crystal	space group	method	shear modulus G [GPa]	tensile modulus [GPa]
OsSiS	Pmn21	r²SCAN+rVV10	142	342
BiFeCl4	P4/nnc	DFT-r2SCAN	5	12
Tb6ScMg22	R3m	DFT-r2SCAN	22	56
NaAc3GeS3	Pm-3m	DFT-r2SCAN	36	88